rhombohedral RbNa3Br4 (space group R-3m, rhombohedral), temperature: 250; Boltzmann equation in PET-MAD, on a structure that the potential relaxed and DFT didn't; mean lattice thermal conductivity at 250 K by the Boltzmann equation in a learned potential 1.31 W/(m K); lattice thermal conductivity in its best direction at 250 K by the Boltzmann equation in a learned potential 1.43 W/(m K); lattice thermal conductivity in its worst direction at 250 K by the Boltzmann equation in a learned potential 1.26 W/(m K); ratio of the best direction's lattice thermal conductivity to the worst's at 250 K by the Boltzmann equation in a learned potential 1.14; mean lattice thermal conductivity with one isotope of each element at 250 K by the Boltzmann equation in a learned potential 1.32 W/(m K); mean width of the phonons, as a share of their frequency, at 250 K by the Boltzmann equation in a learned potential 5.3 %